First-principles data

Task: estimate the DD-PBE0 on HSE06 geometries result for F at an interstitial site paired with a substitutional As dopant (F<sub>i</sub>–As<sub>Si</sub>) in c-silicon (charge +1, spin 1/2, about Cs symmetry, nucleus: Si with 4 Si at 2.32 to 2.35 Å, 2.32 Å from the atom with the most spin, mean of 2 alike) (remark: this charge is never the stable one; probably depends on the cell's size; the isotropic part lacks core polarization).
Answer: ²⁹Si Fermi contact term -32.4 MHz and A<sub>dip</sub>(²⁹Si) (A∥ = A<sub>iso</sub> + 2A_dip) -2.28 MHz

Task: estimate the HSE06 hybrid DFT result for H at an interstitial site paired with H at an interstitial site (H<sub>i</sub>–H<sub>i</sub>) in 4H-silicon carbide (4H polytype, charge -1, spin 1/2, about C1 symmetry, nucleus: Si with 4 C at 1.89 to 1.90 Å and 1 H at 1.95 Å, 1.95 Å from the atom with the most spin) (remark: this charge is never the stable one; the isotropic part lacks core polarization).
Answer: ²⁹Si Fermi contact term -29.7 MHz and A<sub>dip</sub>(²⁹Si) (A∥ = A<sub>iso</sub> + 2A_dip) 0.52 MHz